Simulation summary

Sc4CN (P2/m), fluorine in an interstitial position; r²SCAN; E_bind (single F interstitial) 5.39 eV; ΔV on adding one F atom 6.6 Å3; change in total cell magnetisation on addition of one fluorine atom 1.07 μB
CaBi6O4(PO4)4 (P-1); r²SCAN; D_calc 6.89 g/cc; decomposition energy (negative if stable) -26 meV atom⁻¹; atomization energy per atom 4.88 eV atom⁻¹